Relaxed structures from a DFT study of the gas-phase protolysis MoCp2Cl2 + N2H4 → Mo(NH2NH)CpCl2 + CpH

They can include metastable forms and fragments. Learned potentials proposed many of the starting structures.

A free molecule (5 C, 2 Cl, 8 H, 1 Mo and 2 N atoms, triplet), relaxed in ωB97X-D3(BJ):
18
pbc="F F F"
Mo -0.206 -0.346 -0.456
C 1.117 0.819 1.073
H 1.73 1.651 0.729
C -0.237 0.912 1.519
H -0.825 1.827 1.585
C -0.679 -0.397 1.825
H -1.679 -0.681 2.149
C 0.396 -1.303 1.564
H 0.354 -2.387 1.656
C 1.51 -0.543 1.12
H 2.469 -0.944 0.796
Cl -1.984 -1.896 -0.643
Cl 1.088 -1.472 -2.088
N 0.075 1.346 -1.562
H 0.829 1.236 -2.238
N -1.068 0.707 -2.072
H -0.975 0.212 -2.954
H -1.915 1.257 -2.001

A free molecule (5 C, 2 Cl, 8 H, 1 Mo and 2 N atoms, singlet), relaxed in ωB97X-D3(BJ):
18
pbc="F F F"
Mo -0.14 0.311 0.519
C 0.051 -1.533 -0.613
H 0.666 -2.363 -0.266
C -1.343 -1.32 -0.336
H -1.966 -1.909 0.337
C -1.795 -0.203 -1.117
H -2.789 0.238 -1.072
C -0.706 0.292 -1.839
H -0.705 1.196 -2.445
C 0.45 -0.477 -1.508
H 1.45 -0.312 -1.905
Cl -2.017 1.033 1.784
Cl 0.459 2.531 -0.09
N 0.839 0.382 2.194
H 0.901 1.203 2.789
N 1.851 0.297 1.221
H 2.358 1.158 1.027
H 2.437 -0.522 1.321

The reactants' complex (10 C, 2 Cl, 14 H, 1 Mo and 2 N atoms, singlet), relaxed in ωB97X-D3(BJ):
29
pbc="F F F"
Mo 0.398 -0.951 0.234
C -0.769 -2.529 -1.091
H -0.317 -3.486 -1.338
C -1.473 -2.233 0.107
H -1.748 -2.947 0.88
C -1.817 -0.84 0.043
H -2.443 -0.304 0.75
C -1.261 -0.271 -1.145
H -1.347 0.766 -1.479
C -0.629 -1.344 -1.841
H -0.056 -1.253 -2.76
C 0.751 -1.093 2.449
H 0.736 -2.057 2.951
C 1.896 -0.46 1.857
H 2.889 -0.893 1.774
C 1.505 0.814 1.363
H 2.138 1.504 0.813
C 0.124 0.965 1.563
H -0.467 1.813 1.223
C -0.337 -0.205 2.259
H -1.351 -0.376 2.613
Cl 1.833 -2.925 0.184
Cl 2.037 -0.15 -1.4
N 0.486 2.913 -1.159
H 1.154 3.565 -1.561
H 0.849 1.975 -1.321
N -0.787 3.01 -1.802
H -1.298 3.771 -1.371
H -0.699 3.221 -2.792
